crystal & system & method & remark & ΔE_diss(0 K) [eV] \\
\hline
gas-phase dissociation ZrCl4(NMe3) → ZrCl4 + NMe3 & - & r²SCAN-D4//ωB97X-D3(BJ) & not checked against measurements & 0.95 \\
the gas-phase dissociation MoF2Cl3 → MoF2Cl2 + Cl & - & ωB97M-V//ωB97X-D3(BJ) & not checked against measurements & 2.15 \\
the gas-phase dissociation ZrH(NHMe)3 → ZrH(NHMe)2 + NHMe & - & B2GP-PLYP-D3(BJ)//ωB97X-D3(BJ) & not checked against measurements & 4.18 \\
gas-phase dissociation AuMe(CNMe) → Au(CNMe) + CH3 & CNMe: methyl isocyanide & r²SCAN-D4//ωB97X-D3(BJ) & not checked against measurements & 3.34 \\
reaction HfHF3(g) → HfF3(g) + H(g) & - & CCSD(T)//ωB97X-D3(BJ) & not checked against measurements & 3.40 \\
reaction CHFI(g) → CFI(g) + H(g) & - & PBE0-D3(BJ)//ωB97X-D3(BJ) & not checked against measurements & 3.47 \\
the gas-phase dissociation Mo(C2H4)(CO)4 → Mo(C2H4)(CO)3 + CO & - & PBE0-D3(BJ)//ωB97X-D3(BJ) & not checked against measurements & 1.70 \\
the gas-phase dissociation GaH2(NHMe) → GaH(NHMe) + H & - & ωB97M-V//ωB97X-D3(BJ) & not checked against measurements & 3.48 \\
reaction SiHF2I(g) → SiF2I(g) + H(g) & - & PBE0-D3(BJ)//ωB97X-D3(BJ) & not checked against measurements & 3.75 \\
the gas-phase dissociation GeMe2(NH2) → GeMe2 + NH2 & - & r²SCAN-D4//ωB97X-D3(BJ) & not checked against measurements; a structure keeps a stray imaginary mode & 2.59 \\
gas-phase dissociation AlMe(OMe)2 → Al(OMe)2 + CH3 & - & PBE0-D3(BJ)//ωB97X-D3(BJ) & not checked against measurements & 3.46 \\
gas-phase dissociation SiMe2I → SiMe2 + I & - & CCSD(T)//ωB97X-D3(BJ) & not checked against measurements & 2.24 \\
gas-phase dissociation ZnCl(OtBu) → ZnCl + OtBu & - & B2GP-PLYP-D3(BJ)//ωB97X-D3(BJ) & not checked against measurements & 3.70 \\
gas-phase dissociation iPrOH → (CH3)2COH + H & parent molecule: isopropanol & PBE0-D3(BJ)//ωB97X-D3(BJ) & not checked against measurements & 3.75 \\
gas-phase dissociation SiMe2I2 → SiMe2I + I & - & r²SCAN-D4//ωB97X-D3(BJ) & not checked against measurements & 3.17 \\
reaction ReOF3(g) → ReOF2(g) + F(g) & - & CCSD(T)//ωB97X-D3(BJ) & not checked against measurements & 3.99 \\